compound	symmetry	theory	result
SrMg₂Cu₂	C2/m, monoclinic	r2SCAN meta-GGA	plasma frequency 5.14 eV; rms Fermi velocity 6.80 ×10⁵ m/s; resistivity times mean free path 13.8 ×10⁻¹⁶ Ω m²; lowest plasma frequency 4.21 eV; highest plasma frequency 5.57 eV; resistivity times mean free path along best axis 12.3 ×10⁻¹⁶ Ω m²
In₅Se	P4/mmm, tetragonal	r2SCAN meta-GGA	plasma frequency 5.11 eV; rms Fermi velocity 8.60 ×10⁵ m/s; resistivity times mean free path 17.7 ×10⁻¹⁶ Ω m²; lowest plasma frequency 4.02 eV; highest plasma frequency 5.58 eV; resistivity times mean free path along best axis 14.9 ×10⁻¹⁶ Ω m²
Nb₆ZnIn	Cmmm, orthorhombic	r2SCAN meta-GGA	plasma frequency 4.24 eV; rms Fermi velocity 4.53 ×10⁵ m/s; resistivity times mean free path 13.2 ×10⁻¹⁶ Ω m²; lowest plasma frequency 3.72 eV; highest plasma frequency 5.01 eV; resistivity times mean free path along best axis 9.57 ×10⁻¹⁶ Ω m²
MgPdAgAu	F-43m	r2SCAN meta-GGA	plasma frequency 7.89 eV; rms Fermi velocity 11.4 ×10⁵ m/s; resistivity times mean free path 9.15 ×10⁻¹⁶ Ω m²
PtAu₂Sn₂Bi₂	C2/m, monoclinic	r2SCAN meta-GGA	plasma frequency 6.20 eV; rms Fermi velocity 9.96 ×10⁵ m/s; resistivity times mean free path 13.5 ×10⁻¹⁶ Ω m²; lowest plasma frequency 4.70 eV; highest plasma frequency 7.17 eV; resistivity times mean free path along best axis 10.5 ×10⁻¹⁶ Ω m²
Ga4Sn	C2/m	r2SCAN meta-GGA	plasma frequency 6.82 eV; rms Fermi velocity 11.1 ×10⁵ m/s; resistivity times mean free path 12.7 ×10⁻¹⁶ Ω m²; lowest plasma frequency 5.88 eV; highest plasma frequency 7.26 eV; resistivity times mean free path along best axis 11.4 ×10⁻¹⁶ Ω m²
Ba₂La₃Si₇	P6̄2m, hexagonal	r2SCAN meta-GGA	plasma frequency 2.01 eV; rms Fermi velocity 2.64 ×10⁵ m/s; resistivity times mean free path 40.7 ×10⁻¹⁶ Ω m²; lowest plasma frequency 0.97 eV; highest plasma frequency 3.20 eV; resistivity times mean free path along best axis 17.6 ×10⁻¹⁶ Ω m²
LaRhAl4	Cmcm	r2SCAN meta-GGA	plasma frequency 4.29 eV; rms Fermi velocity 6.43 ×10⁵ m/s; resistivity times mean free path 18.3 ×10⁻¹⁶ Ω m²; lowest plasma frequency 2.63 eV; highest plasma frequency 5.40 eV; resistivity times mean free path along best axis 11.2 ×10⁻¹⁶ Ω m²
rock salt cerium monotelluride	-	r2SCAN+rVV10	plasma frequency 4.17 eV; rms Fermi velocity 4.72 ×10⁵ m/s; resistivity times mean free path 15.0 ×10⁻¹⁶ Ω m²; spin polarisation of current -25 %
Sr₅In₅Sn	P6̄m2, hexagonal	r2SCAN meta-GGA	plasma frequency 2.28 eV; rms Fermi velocity 3.79 ×10⁵ m/s; resistivity times mean free path 38.9 ×10⁻¹⁶ Ω m²; lowest plasma frequency 1.98 eV; highest plasma frequency 2.42 eV; resistivity times mean free path along best axis 35.0 ×10⁻¹⁶ Ω m²
Ag₂ZnGa	P4/mmm, tetragonal	r2SCAN meta-GGA	plasma frequency 7.96 eV; rms Fermi velocity 13.0 ×10⁵ m/s; resistivity times mean free path 10.6 ×10⁻¹⁶ Ω m²; lowest plasma frequency 7.61 eV; highest plasma frequency 8.13 eV; resistivity times mean free path along best axis 10.3 ×10⁻¹⁶ Ω m²
KH₂C₁₀O₈S₄	P1̄, triclinic	r2SCAN meta-GGA	plasma frequency 1.00 eV; rms Fermi velocity 2.34 ×10⁵ m/s; resistivity times mean free path 114 ×10⁻¹⁶ Ω m²; lowest plasma frequency 0.02 eV; highest plasma frequency 1.73 eV; resistivity times mean free path along best axis 38.3 ×10⁻¹⁶ Ω m²
PdPtSb₂	P3̄m1, trigonal	r2SCAN meta-GGA	plasma frequency 6.29 eV; rms Fermi velocity 8.19 ×10⁵ m/s; resistivity times mean free path 11.0 ×10⁻¹⁶ Ω m²; lowest plasma frequency 5.92 eV; highest plasma frequency 6.46 eV; resistivity times mean free path along best axis 10.5 ×10⁻¹⁶ Ω m²
Sr₃Rh₂Zn₄	C2/m, monoclinic	r2SCAN meta-GGA	plasma frequency 4.24 eV; rms Fermi velocity 6.03 ×10⁵ m/s; resistivity times mean free path 17.4 ×10⁻¹⁶ Ω m²; lowest plasma frequency 3.11 eV; highest plasma frequency 4.74 eV; resistivity times mean free path along best axis 14.3 ×10⁻¹⁶ Ω m²
Ti₄GaC₂Sb	P6̄m2, hexagonal	r2SCAN meta-GGA	plasma frequency 3.88 eV; rms Fermi velocity 4.78 ×10⁵ m/s; resistivity times mean free path 16.1 ×10⁻¹⁶ Ω m²; lowest plasma frequency 1.81 eV; highest plasma frequency 4.57 eV; resistivity times mean free path along best axis 11.7 ×10⁻¹⁶ Ω m²
Sc₂Ni₃Al₉	C2/c, monoclinic	r2SCAN meta-GGA	plasma frequency 1.73 eV; rms Fermi velocity 2.01 ×10⁵ m/s; resistivity times mean free path 35.8 ×10⁻¹⁶ Ω m²; lowest plasma frequency 1.56 eV; highest plasma frequency 1.89 eV; resistivity times mean free path along best axis 30.3 ×10⁻¹⁶ Ω m²
Sc₄RhGa₃	P4/mmm, tetragonal	r2SCAN meta-GGA	plasma frequency 3.52 eV; rms Fermi velocity 4.41 ×10⁵ m/s; resistivity times mean free path 19.0 ×10⁻¹⁶ Ω m²; lowest plasma frequency 3.02 eV; highest plasma frequency 3.74 eV; resistivity times mean free path along best axis 16.4 ×10⁻¹⁶ Ω m²
Mg2Ni5GeB2	P4/mbm	r2SCAN meta-GGA	plasma frequency 4.13 eV; rms Fermi velocity 3.79 ×10⁵ m/s; resistivity times mean free path 12.0 ×10⁻¹⁶ Ω m²; lowest plasma frequency 3.21 eV; highest plasma frequency 5.52 eV; resistivity times mean free path along best axis 7.72 ×10⁻¹⁶ Ω m²
NbV₄Cr₅	P4/mmm, tetragonal	r2SCAN meta-GGA	plasma frequency 4.81 eV; rms Fermi velocity 3.48 ×10⁵ m/s; resistivity times mean free path 8.03 ×10⁻¹⁶ Ω m²; lowest plasma frequency 2.66 eV; highest plasma frequency 5.58 eV; resistivity times mean free path along best axis 5.92 ×10⁻¹⁶ Ω m²
La3Mg2Co	Cmmm	r2SCAN meta-GGA	plasma frequency 3.07 eV; rms Fermi velocity 3.34 ×10⁵ m/s; resistivity times mean free path 18.9 ×10⁻¹⁶ Ω m²; lowest plasma frequency 2.66 eV; highest plasma frequency 3.66 eV; resistivity times mean free path along best axis 14.0 ×10⁻¹⁶ Ω m²
TaPd₆Cu	P4/mmm, tetragonal	r2SCAN meta-GGA	plasma frequency 4.33 eV; rms Fermi velocity 3.94 ×10⁵ m/s; resistivity times mean free path 11.8 ×10⁻¹⁶ Ω m²; lowest plasma frequency 3.27 eV; highest plasma frequency 4.77 eV; resistivity times mean free path along best axis 10.5 ×10⁻¹⁶ Ω m²
Sc2Ir12P7	P-6	r2SCAN meta-GGA	plasma frequency 2.08 eV; rms Fermi velocity 2.36 ×10⁵ m/s; resistivity times mean free path 30.7 ×10⁻¹⁶ Ω m²; lowest plasma frequency 1.74 eV; highest plasma frequency 2.64 eV; resistivity times mean free path along best axis 18.1 ×10⁻¹⁶ Ω m²
Cu₃Au₂Ga	Cmmm, orthorhombic	r2SCAN meta-GGA	plasma frequency 7.59 eV; rms Fermi velocity 10.4 ×10⁵ m/s; resistivity times mean free path 9.06 ×10⁻¹⁶ Ω m²; lowest plasma frequency 7.39 eV; highest plasma frequency 7.82 eV; resistivity times mean free path along best axis 8.42 ×10⁻¹⁶ Ω m²
Mg₂Ni₄C	I4₁/amd, tetragonal	r2SCAN meta-GGA	plasma frequency 3.05 eV; rms Fermi velocity 2.76 ×10⁵ m/s; resistivity times mean free path 16.4 ×10⁻¹⁶ Ω m²; lowest plasma frequency 1.54 eV; highest plasma frequency 3.58 eV; resistivity times mean free path along best axis 12.4 ×10⁻¹⁶ Ω m²